Simulation summary

HfZrO4 (R-3m) was studied in SevenNet-l3i5 (machine-learned potential), where its E − E(I41/a) equals 29.83 meV/atom.